Computed values

rhombohedral YMg2SbO6 (R-3) was studied in PBEsol (remark: without LO-TO splitting), where its highest Γ-point phonon frequency equals 681 1/cm.

Within PET-MAD-S 1.6 (machine-learned potential), tetragonal ordered Ga0.2Al0.8P (I-4) (remark: without LO-TO splitting) is found to have a highest Γ-point phonon frequency of 434 1/cm.

Within MACE-MPA-0 (machine-learned potential), triclinic ordered GaSbTe0.5S1.5Se (P1) (remark: without LO-TO splitting) is found to have a highest Γ-point phonon frequency of 313 1/cm.

Within r2SCAN, tetragonal ordered Hf0.5Zr0.5TaSi (I4mm) (remark: without LO-TO splitting) is found to have a highest Γ-point phonon frequency of 361 1/cm.

rhombohedral Bi3AsTe6 (R3m) was studied in rVV10 (remark: without LO-TO splitting), where its highest Γ-point phonon frequency equals 159 1/cm.

trigonal Hg4Cd2STe5 (P3m1) (+1.5% strain applied along the [1-100] axis) was studied in SOGGA (remark: without LO-TO splitting), where its highest Γ-point phonon frequency equals 264 1/cm.

Within MACE-MPA-0 (machine-learned potential), orthorhombic Cu2CaO3 (Cmmm) (remark: without LO-TO splitting) is found to have a highest Γ-point phonon frequency of 564 1/cm.

tetragonal AlGa2P2As (I-4m2) was studied in PBEsol (remark: without LO-TO splitting), where its highest Γ-point phonon frequency equals 430 1/cm.

Within PBEsol, rhombohedral NbSc2KO6 (R3) (remark: without LO-TO splitting) is found to have a highest Γ-point phonon frequency of 718 1/cm.

Within SevenNet-l3i5 (machine-learned potential), MgZn4SSe4 (I-4m2) (-2% uniaxial strain along [001]) (remark: without LO-TO splitting) is found to have a highest Γ-point phonon frequency of 316 1/cm.

Within CHGNet 0.3.0 (machine-learned potential), tetragonal ordered Ga0.75Al0.25N (I-42m) (-4.5% strain applied along the [001] axis) (remark: without LO-TO splitting) is found to have a highest Γ-point phonon frequency of 603 1/cm.

Within r2SCAN, cubic MgSrCs2Br6 (Fm-3m) (remark: without LO-TO splitting) is found to have a highest Γ-point phonon frequency of 223 1/cm.

Cs3RbNa2P2 (P3m1) was studied in PBEsol (remark: without LO-TO splitting), where its highest Γ-point phonon frequency equals 177 1/cm.

Within PBEsol, trigonal Al2Ga3BN6 (P3m1) (remark: without LO-TO splitting) is found to have a highest Γ-point phonon frequency of 1119 1/cm.

Within AM05, hexagonal Au2B (P63/mmc) (remark: without LO-TO splitting) is found to have a highest Γ-point phonon frequency of 424 1/cm.

Within r2SCAN, tetragonal ordered BeSn0.5Ge0.5P2 (I-4) (remark: without LO-TO splitting) is found to have a highest Γ-point phonon frequency of 595 1/cm.